## rhombohedral NaLuTe$_2$ in R$\bar{3}$m
PET-OMAD-S+D3(BJ) (machine-learned potential) results
bulk modulus: 36 GPa

## rutile SnO2 in P42/mnm
DFT-PBEsol results
bulk modulus: 191 GPa
measured: bulk modulus = 205 GPa

## InCdBiBr4Cl2 in C2
DFT-PBEsol results
bulk modulus: 17 GPa

## Ta2Nb2CN in Imm2
DFT-PBEsol results
bulk modulus: 229 GPa